First-principles data

| Crystal | Symmetry | System | Theory | Remark | Result |
|---|---|---|---|---|---|
| quartz (silicon(IV) oxide) | No. 154 | complex of a Si monovacancy and As at the Si position (V_{Si}–As_{Si}), ground-state configuration in each charge state | DD-r2SCAN | depends on the cell's size; not checked against measurements | relaxation volume (charge +1, Fermi level at the valence band top) -14.2 Å³; relaxation volume (charge +1, Fermi level at the conduction band bottom) 6.5 Å³ |
| In2O3 (amorphous) | - | reaction In-O + NH3 → In-NH2 + H-O of one molecule with one In-O bond, attack at the In of one InO6 unit, on a typical 2.24 Å bond whose leaving O is shared by 4 In at 99°, 100° and 103° to it | r2SCAN on r2SCAN+rVV10 geometries | the same calculation in r2SCAN+rVV10 missed its lab check on reaction energies; a learned potential made the glass; other bonds change too; the search is unsure in glasses with a metal; the attacked bond doesn't fully break; includes a lasting rearrangement of the glass | reaction energy (from the free gas and the empty glass, negative if favourable) 2.04 eV |
| elemental silicon-I | - | complex of an interstitial vanadium atom and Au at a substitutional site, charge 0, spin 1, about C3v symmetry, nucleus: V with 9 Si at 2.46 to 2.75 Å and 1 Au at 2.58 Å, part of the defect and with the most spin | r2SCAN on HSE06 geometries | not checked against measurements | quadrupole coupling eQVzz/h of ⁵¹V -0.44 MHz |
| monoclinic hafnium(IV) oxide | - | complex of N at the O position and Ca at the Hf position (N_{O}–Ca_{Hf}), ground-state configuration in each charge state | r²SCAN | not checked against measurements | transition level above valence band (+1/0) 1.27 eV; pressure coefficient of the transition level's height above the valence band (+1/0) -23 meV/GPa; pressure coefficient of the transition level's depth below the conduction band (+1/0) 29 meV/GPa |
| a shorted capacitor of wurtzite AlN (0001) between Ru(0001) electrodes | - | 8 cation planes thick, hcp Ru strained to fit the film, abrupt single-domain model, with 1/3 H added for each outermost cation at its top interface, polarized away from the top interface, at the interface that the polarization points away from | r2SCAN+rVV10 | not checked against measurements | areal density of contacts from the film's H to the electrode's Ru 12.0 per nm²; shortest length of contacts from the film's H to the electrode's Ru 1.74 Å; mean length of contacts from the film's H to the electrode's Ru 1.74 Å; areal density of contacts from the film's N to the electrode's Ru 12.0 per nm²; shortest length of contacts from the film's N to the electrode's Ru 2.21 Å; mean length of contacts from the film's N to the electrode's Ru 2.22 Å |
| the aqueous equilibrium [Zn(C3H4N2)2(H2O)4]²⁺ + C3H4N2 ⇌ [Zn(C3H4N2)3(H2O)3]²⁺ + H2O | - | ligand, in any protonation state: imidazole | PBE0-D3(BJ)/SMD//B3LYP-D4 with no outer waters | the same calculation in ωB97M-V/SMD missed its lab check; the method's mean absolute error on like measurements is 10.0 log units | log10 of the binding constant at 25 °C 3.0 |
| diamond(100)-(2×1), with one H on each dimer atom, after replacing 15.8 H per nm² by F | - | 1.01 nm² cell | HSE06//r2SCAN+rVV10 | r2SCAN+rVV10 missed its lab check on level shifts | shift of the vacuum level from the unmodified surface (against the potential deep in the slab) 4.40 eV |
| reaction Ru(cymene)(chd)* → Ru(cyclo[CH2CHCHCHCHCH])(cymene)* + H* on Ru(0001) precovered with 7.5 O per nm² | - | 1.59 nm² cell, chd: 1,3-cyclohexadiene, cymene: p-cymene | harmonic transition-state theory on RPBE//rev-vdW-DF2 | any barrier to entering the layer is left out; may be too fast, as any rise to the separated fragments isn't counted | log10 of the reaction probability per collision from the gas (300 °C, if the layer doesn't block it) -16.7 |
| 3C-SiC (F-43m) with Be on 1.56% of the Si sites (7.6×10²⁰ cm⁻³) | - | periodic array of neutral dopants, at the undoped r2SCAN lattice, site symmetry 3m, no spin-orbit coupling | LAK on r2SCAN geometries | the same calculation in HSE06 missed its lab check; another form is close in energy, and other methods may prefer it | calculated change in the band gap (undoped host with as many holes in jellium) 0.021 eV; optical effective mass (undoped host with as many holes in jellium) 0.693 m_e; unscreened plasma energy (undoped host with as many holes in jellium) 1.23 eV |
| Ge(100)-(2×1):H,OH with one of each on every dimer and all OH along the same edge of the row | - | Si atom (in Cl3Si; bonded to 3 Cl, and to O of the surface) of the adsorbed product of the step O-H* + SiCl4 → O-SiCl3* + HCl, surface coverage 0.78 nm⁻² | r2SCAN ΔSCF on r2SCAN+rVV10 geometries | not checked against measurements; the product may have lower forms | core-level Si 2p3/2 binding-energy shift (relative to Si bonded to 4 Cl in gaseous SiCl4) -2.06 eV; initial-state part of the Si 2p3/2 shift (relative to Si bonded to 4 Cl in gaseous SiCl4) -0.63 eV; final-state (screening) part of the Si 2p3/2 shift (relative to Si bonded to 4 Cl in gaseous SiCl4) -1.43 eV |
| TiN(111)/orthorhombic Hf0.5Zr0.5O2/TiN(111) stack with 5.6 additional O atoms per nm² | - | O atom (bonded to 1 Al at 1.78 Å, 1 Hf at 2.10 Å and 1 Zr at 2.22 Å; bonded to the added Al; 3.7 Å into the orthorhombic Hf0.5Zr0.5O2 from the electrode's outer plane that the polarization points away from) at Al on Zr's site (3.1 Å into the orthorhombic Hf0.5Zr0.5O2 from the electrode's outer plane that the polarization points away from) in a stack | r²SCAN | one small model of the interface; the oxide has a head-to-head domain wall | Bader charge of O (ground state) -1.50 e; gain of electrons on the atom with a core hole (in the bands within about 1 eV of the Fermi level) 0.00 |
| Re adatom on a free-standing 1H-MoSe2 monolayer with two neighbouring V_Se2 column vacancies, top and bottom Se missing in each | - | - | rev-vdW-DF2 on r2SCAN+rVV10 geometries | the same calculation in r2SCAN+rVV10 missed its lab check; the saddle is unconfirmed | energy relative to the free atom (at the transition state for passing through) -5.67 eV; energy relative to an adatom on the pristine sheet (at the transition state for passing through) -4.27 eV |
| ScCl3 adsorbed on Al/Sc-terminated Al3Sc(111) precovered with 5.2 C2H5 per nm² | - | 1.16 nm² cell | r2SCAN+rVV10//rev-vdW-DF2 | the same calculation in rev-vdW-DF2 missed its lab check on clean surfaces; it binds differently on the clean surface | change in adsorption energy from the clean surface (positive if weaker) 1.77 eV |
| zinc-blende GaAs | F-43m | interstitial Ge, in the lowest form on its migration path | GGA-PBEsol | the same calculation in r2SCAN missed its lab check | relaxation volume (charge 0) 27.3 Å³ |
| amorphous indium zinc oxide with an atomic In:Zn ratio of 1:1 | - | Zn atom (bonded to 4 O; 3.07 Å from the defect) at an O vacancy holding one H (charge +1; as H on metal; the missing O was bonded to 1 In and 3 Zn; nearest metals Zn at 2.0 Å, In at 2.2 Å, Zn at 2.3 Å, In at 3.0 Å and Zn at 3.1 Å) | r²SCAN | such values missed their lab check; a learned potential made the glass; includes a lasting rearrangement of the glass | quadrupole coupling C_Q of ⁶⁷Zn -20.5 MHz; field-gradient asymmetry η 0.83 |
| oxygen at an interstitial site near the junction of monoclinic-phase HfO2(001) and amorphous SiO2 | - | 5.1 Å into the monoclinic HfO2 from interface 2, bonded to 3 Hf + 1 O at charge +2, bonded to 3 Hf at charge -2 | HSE | one site in one model; the defect moves or rebonds away from this site; this method missed its lab check | transition level above valence band of monoclinic HfO2 (0/-2) 1.84 eV; transition level below conduction band of monoclinic HfO2 (0/-2) 3.84 eV; transition level above valence band of amorphous SiO2 (0/-2) 2.41 eV; transition level below conduction band of amorphous SiO2 (0/-2) 5.07 eV |